DFT results

B at the (210)[001] Σ5 STGB of bcc Mo, segregant areal density 1.13 nm^-2; GGA-PBEsol (remark: the same calculation in r2SCAN missed its lab check); segregation energy from its most stable site in bulk Mo (negative if bound) (most stable site): -3.24 eV